Calculations on an O atom (neighbours Ga at 1.84 Å (which has 4 O), Zn at 1.85 Å (4 O), Zn at 1.96 Å (4 O); H at 2.24 Å; 2.24 Å from the defect) at interstitial H (charge 0; as H on metal; nearest metals Zn at 1.7 Å, Zn at 1.7 Å, Ga at 3.0 Å, Zn at 3.3 Å and In at 3.4 Å) in low-density a-InGaZnO4 model with ρ = 5.53 g·cm⁻³ with HSE06 on r2SCAN geometries (remark: a learned potential made the glass; the structure isn't a minimum in HSE06; this form is never the stable one in HSE06) yield an oxygen-17 isotropic hyperfine coupling (HFC) of -62.0 MHz, a ¹⁷O hyperfine coupling Axx (smallest-magnitude principal value) of -37.0 MHz, a principal ¹⁷O hyperfine coupling constant of intermediate magnitude of -38.0 MHz and a principal value of A(¹⁷O) with the largest magnitude of -112 MHz.
With ωB97M-V//ωB97X-D3(BJ), we obtain for the gas-phase dissociation HfCl4(OH2) → HfCl4 + H2O (remark: not checked against measurements) a dissociation energy at 0 K of 0.65 eV.
Calculations on MoOCl4 adsorbed on bare Cu(100) (1.01 nm² cell, gas at 10 Pa) with transition-state theory on optB88-vdW//r2SCAN+rVV10 (remark: not checked against measurements; a structure isn't fully relaxed) yield a log10 of the equilibrium fractional coverage of the molecular (non-dissociated) precursor state at 250 °C, ignoring its reactions of 0.0.
Calculations on one NH3 molecule in amorphous carbon-doped silicon oxide (SiCOH) with a methyl/Si molar ratio of unity (represented by Si22C22O33H66) (at the bottleneck in one periodic cell, closest contact 2.00 Å between H of the gas and H of the glass, opening centred 1.5 Å from the nearest atom of the undisturbed structure) with r2SCAN+rVV10 (remark: the glass is a bond-switching model; one of the path's saddles is unconfirmed, so the barrier may be too low) yield a jump length across the barrier of 4.8 Å, a largest net atomic displacement in the glass network on barrier crossing of 2.0 Å, an energy barrier for that single jump from its higher-energy side at coarser settings of 0.01 eV and a single-hop migration barrier from the deeper site (coarser settings) of 0.63 eV.
Calculations on a tantalum-for-hafnium substitution in orthorhombic HfO2 (space group Pca21) (spin-polarized, total moment 0 μB at charge state -3 and 1 μB at charge state -4) with HSE06 (remark: such energies were too low in their lab check) yield an E_abs for electron photoemission to the conduction band from q = -4 (vertical) of 1.77 eV and a vertical luminescence energy for valence-band hole capture, initial defect charge -4 of 4.31 eV.
Calculations on AlF2 on Al/Ir-terminated IrAl(110) with rev-vdW-DF2 yield a q_Bader(ads) of 0.43 e, a ΔWF on adsorption, 1.02 nm² per adsorbate of 0.55 eV and a wavenumber of the stiffest harmonic adsorbate mode of 827 cm-1.
With ωB97M-V/SMD//B3LYP-D4 with no outer waters, we obtain for the aqueous equilibrium [MoO2(OH)2(H2O)] + H4SiO4 ⇌ [MoO2(H3SiO4)(OH)(H2O)2] (ligand, in any protonation state: silicate) (remark: not checked against measurements, and ωB97M-V/SMD's mean absolute error on binding constants is 8.1 log units) a common logarithm of the reaction equilibrium constant at 25 °C of -0.8 and a standard-state reaction Gibbs free energy (25 °C) of 4.5 kJ mol⁻¹.
With DD-PBE0 on HSE06 geometries, we obtain for a magnesium-for-hafnium substitution in monoclinic HfZrO4 (space group Pc) (polar orthorhombic phase, Hf and Zr in alternate (001) planes, charge -1, spin 1/2, about C1 symmetry, nucleus: Zr with 7 O at 2.01 to 2.28 Å, 2.28 Å from the atom with the most spin) (remark: the isotropic part lacks core polarization) an axial hyperfine parameter b of ⁹¹Zr (defined by A∥ = a + 2b) of 0.24 MHz.
With PBEsol, we obtain for Co-doped antipolar orthorhombic Pbca Hf0.5Zr0.5O2 with 9.38% Co on the cation sites and 4.69% charge-compensating O vacancies on the O sites (cell and ions relaxed to zero stress, single Zr15Hf14Co3O61 SQS cell) (remark: not checked against measurements) a relative energy with respect to the ferroelectric Pca2_1 phase of -11.9 meV per formula unit.
Calculations on an O atom (bonded to 1 In and 3 Zn; 3.50 Å from the defect) at an O vacancy holding one H (charge +1; as H on metal; the missing O was bonded to 1 In, 1 Ga and 2 Zn; nearest metals Zn at 1.6 Å, In at 2.0 Å, Ga at 2.5 Å, Zn at 3.1 Å and Zn at 3.3 Å) in amorphous In-Ga-Zn-O (In:Ga:Zn = 1:1:2) with r²SCAN (remark: such values missed their lab check; a learned potential made the glass; includes a lasting rearrangement of the glass) yield a C_Q (e²qQ/h) of ¹⁷O of -1.48 MHz and an asymmetry parameter η of the electric field gradient tensor of 0.82.
With r2SCAN+rVV10, we obtain for an N atom (in a molecule with no bond to the surface; bonded to 3 H; accepting an H bond from O, donating an H bond to O) of intact adsorbed NH3 on OH-terminated α-cristobalite SiO2(101) bearing 4.9 single Si–OH groups per square nanometer (0.61 nm⁻² coverage) a shortest N–H bond length of 1.01 Å, a N-H bond length (max) of 1.02 Å, a r(H···A) as hydrogen-bond acceptor from O–H of 1.61 Å, a H···acceptor distance of the hydrogen bond donated to O of 2.23 Å and a z coordinate relative to the highest non-hydrogen atom of the slab without adsorbate of 1.4 Å.
Calculations on the gas-phase conversion of HfI4 to Hf(CH3O)I3 via protonolysis by CH3OH with release of HI with transition-state theory with Eckart tunneling on r2SCAN-D4//ωB97X-D3(BJ) (remark: the same calculation in ωB97M-V missed its lab check on rates) yield a log10 k at 100 °C (high-pressure limit, k in cm³ molecule⁻¹ s⁻¹) of -13.5, a log10 k at 200 °C (high-pressure limit, k in cm³ molecule⁻¹ s⁻¹) of -13.5, a log10 k at 300 °C (high-pressure limit, k in cm³ molecule⁻¹ s⁻¹) of -13.5 and a log10 k at 400 °C (high-pressure limit, k in cm³ molecule⁻¹ s⁻¹) of -13.5.
With rev-vdW-DF2//r2SCAN+rVV10, we obtain for WCl5 adsorbed on a full inhibitor layer of aniline (bound by aniline → C6H6N* + ½ H2; 4.5 per nm²) on TiN(100) (clean surface) (1.78 nm² periodic slab model) (remark: not checked against measurements; its electronic state is in doubt; the adsorbed precursor is ionized, so this holds only at about one per cell) a non-dissociative adsorption energy (negative if bound) of -0.69 eV.
Calculations on the reaction cyclo[C(CH3)N(CH3)SiN(CH3)]* → SiN(C(CH3)(NCH3))(CH3)* on Ir(111) with optB88-vdW//rev-vdW-DF2 (remark: not checked against measurements) yield a reaction energy with each species adsorbed separately of -0.15 eV.
With HSE06 (relaxed in HSE06), we obtain for F on O's site in amorphous In-Ga-Zn oxide (In:Ga:Zn = 1:3:6) (at an O site originally bonded to Ga at 1.79 Å, Zn at 1.90 Å, Zn at 2.00 Å) (remark: a learned potential made the glass; not checked against measurements; one site in one model; a lower form of another sort isn't counted) a reaction energy ΔE for V_O (charge 0) + ½F2 → filled site (charge +1) with EF at the conduction band minimum (negative if favourable) of -3.58 eV.
Calculations on an O atom (bonded to 4 In at 2.07 to 2.21 Å) in In2O3 (amorphous) (quenched structure 3, no defects) with HSE06 on r2SCAN geometries (remark: such values missed their lab check; a learned potential made the glass; the sign means little, as η is near 1) yield a C_Q (e²qQ/h) of ¹⁷O of 2.99 MHz.
With PBEsol on r2SCAN geometries, we obtain for Cu migration by the interstitial mechanism in MoN (space group Pnma) (axes b < c < a) (remark: not checked against measurements; the perfect host can distort, which makes this less sure) an energy barrier for migration parallel to [010] of 1.80 eV, a migration energy in the (100) plane of 1.98 eV, a migration energy for three-dimensional diffusion of 2.85 eV and a formation energy of the highest transition state for Cu migration, referenced to bulk Cu of 8.19 eV.
Calculations on cubic RuAl (space group Pm-3m) (0.2 at.% Al-rich) with r2SCAN + dilute-defect thermodynamics (remark: this method missed its lab check on diffusion in compounds; a lower path may exist; uses lower magnetic states in which it wasn't relaxed) yield a Q_eff for diffusion via divacancies at 300 °C, E_f + Em of 6.14 eV and a total effective activation energy Q for diffusion by Al_i at 300 °C, sum of interstitial formation and migration terms of 5.25 eV.
Calculations on a Cl atom (bonded to 3 Mo of the surface; one of 2 alike) of the adsorbed product of the step MoO2Cl* → MoO2* + Cl* (earlier: MoO2Cl2 dissociates at its bond to Cl) on clean Mo(110) surface (0.89 nm⁻² coverage) with r2SCAN+rVV10 (remark: the product may have lower forms) yield a shortest Cl–Mo_surf bond distance of 2.51 Å, a d_max(Cl–Mo) to the surface of 2.57 Å and a z coordinate relative to the highest non-hydrogen atom of the slab without adsorbate of 1.9 Å.
Calculations on the attack of NH3(aq) that breaks the Si–N bond of Si(NHSiH3)2F-NHSiH3 (a cluster representing silicon nitride) (3 additional explicit water molecules, 1 M etchant, associative pathway, not the lowest path found) with r2SCAN-D4/SMD//B3LYP-D4 (remark: this method missed its lab check; ωB97M-V's Si-N barriers are far below those from measured etch rates) yield a Gibbs free energy barrier at 25 °C (largest rise from the reactants or any preceding minimum) of 78.3 kJ mol⁻¹.
With B3LYP-D4/C-PCM, we obtain for the first transition state in the aqueous cleavage of the Si-O bond of Si(CH2NH2)(OH)2-OSiH3 (a cluster model of a low-k film or a silane's monolayer) by water (3 further explicit waters, in pure water, associative path; at this point: Si-O forms and H transfer) an interatomic distance r(Si-O) for the bond to the departing group of 1.667 Å, a magnitude of the unstable-mode frequency of 167 cm-1, a length of the forming Si–O bond of 2.408 Å and a bond angle between the attacking and departing groups of 176 °.
Calculations on the 8-formula-unit perovskite SrHfO3 cell containing 1 Sc in place of Hf and 1 H on interstitial sites (lowest-energy config. found, stress = 0, SG P1, pseudocubic a ≤ b ≤ c, single domain, 0 K, const. strain) with PBEsol (remark: the same calculation in r2SCAN+rVV10 missed its lab check) yield a smallest principal component of the static permittivity tensor of 25.1, an intermediate principal component of the diagonalized static dielectric tensor of 28.5 and a highest principal value of the static permittivity tensor of 31.8.
With r2SCAN+rVV10, we obtain for a perovskite CaTiO3 supercell of 8 formula units with 1 Ti replaced by Al and another 1 by Nb (minimum-energy configuration among those examined, no residual stress, sp. gr. P-1) (remark: not checked against measurements) an average length of the bonds to niobium of 1.975 Å, a min. Nb bond length of 1.974 Å, an effective CN of Nb atoms of 6, a maximum niobium offset with respect to its site in the ideal structure of 0.00 Å and a maximum oxygen offset with respect to its site in the ideal structure of 0.53 Å.
With rev-vdW-DF2//r2SCAN+rVV10, we obtain for the reaction [C2H3O2]* + Hf(NMe2)4 → NMe2* + [C2H3O2]Hf(NMe2)3* (Hf(NMe2)4 = tetrakis(dimethylamido)hafnium) at a full inhibitor layer of acetic acid (bound by AcOH + OH* → C2H3O2* + H2O; 4.5 per nm²), less one molecule per cell, on monoclinic ZrO2(-111), hydroxylated (4.5 bridging OH per nm²) (1.33 nm² periodic slab model) (remark: not checked against measurements; in the adsorbed product the ligand only bridges to the surface) a reaction energy before product desorption, relative to the separated reactants of -0.20 eV.
With rev-vdW-DF2, we obtain for the band of the Si-H stretch of SiH3 bonded to Si (one mode per cell) at the reacting site before the step SiH3* → SiH* + H2(g) (at two bonded surface atoms (Si-SiH3 and Si-H)) on otherwise H-covered Si(110) (1.3 nm² cell) a mean bond length ⟨r⟩ of the stretching bonds of 1.491 Å.
With harmonic transition-state theory on optB88-vdW//rev-vdW-DF2, we obtain for the reaction AlH3I* → AlH3* + I* on Al-terminated Al3Ti(110) (remark: the same calculation in rev-vdW-DF2 missed its lab check on barriers) a log10 kf(200 °C) in s⁻¹ of 9.7, a log10 kf(300 °C) in s⁻¹ of 10.2, a log10 kf(400 °C) in s⁻¹ of 10.5 and a common logarithm of the rate constant of the back reaction in s⁻¹ per site, at 300 °C and unit coverages of 9.8.
Calculations on the reaction Si-H + NH3 → Si-NH2 + H2 of one molecule with one Si-H bond in hydrogenated amorphous silicon carbide (a-SiC:H, 42 at.% H, Si40C44H60 cell) (at one 1.48 Å bond picked as typical, with the attacked Si bonded to 1 H, 1 C and 2 Si, and the leaving H to 1 Si) with PBE0-D3(BJ) on r2SCAN+rVV10 geometries (remark: barely checked against measurements; the glass is a bond-switching model; probably about 0.2 eV too low, to judge by coupled cluster on molecules; a higher saddle may lie on the way) yield a reaction barrier measured from the free molecule and the empty glass of 2.12 eV and a ΔE‡ relative to the molecule's lowest minimum beside the bond of 2.36 eV.
With r²SCAN, we obtain for Te on Pt's site at the intrinsic stacking fault on (111) in cubic Pt (space group Fm-3m) (remark: this method missed its lab check) a change in fault energy per 1% of sites, estimated for a dilute random solid solution of -15.2 mJ/m².
With ωB97M-V/SMD//B3LYP-D4 with no outer waters, we obtain for [Ga(NH2OH)(H2O)5]3+ (solvent: water) (octahedral, singlet, ligand bound by 1 O on N, protonated at amine N; ligand, in any protonation state: hydroxylamine) an IAO charge on Ga of 1.40 e, a Σq_IAO over the NH2OH ligand of 0.35 e, an IAO group charge averaged over the water ligands of 0.25 e and a max q_IAO(H) of 0.457 e.
Calculations on interstitial Ge at the 90° Shockley partial in Ge (space group Fd-3m) (Burgers vector 1/6⟨112⟩, line along ⟨110⟩, glide plane (111), core structure: glide set, with the double-period reconstruction, one defect per 16.1 Å of line) with r²SCAN (remark: this method missed its lab check in Si) yield a binding energy to the dislocation (positive = attractive) at a Fermi level 0.02 eV above the VBM of 1.89 eV and a binding energy to the dislocation (positive = attractive) at a Fermi level 0.24 eV above the VBM of 2.21 eV.
Calculations on CH3CHCH2 adsorbed on the Si-terminated CoSi2(111) surface with rev-vdW-DF2 yield a ΔZPE_ads of 0.03 eV, a q_Bader(ads) of -0.55 e, a ΔWF on adsorption, 1.12 nm² per adsorbate of -0.70 eV and a wavenumber of the stiffest harmonic adsorbate mode of 3011 cm-1.
Calculations on the [Zr(OH)2(H2O)6]²⁺ complex in water (singlet complex with a dodecahedral structure) with B3LYP-D4/C-PCM with 12 explicit outer waters yield an average Zr–OH bond length of 2.070 Å, a Zr–water bond distance (avg.) of 2.302 Å, an average number of hydrogen bonds donated to outer-sphere water molecules of 11 and a ⟨nHB⟩ accepted from outer-shell waters of 3.